Computed values

AsAuCaSr (space group F$\bar{4}$3m, #216), keeping the SrCaAuSb lattice; LDA; calculated smallest direct gap: 0.412 eV
Li$_3$TaTe$_4$ (space group P$\bar{4}$3m, #215); PBEsol; calculated smallest direct gap: 2.020 eV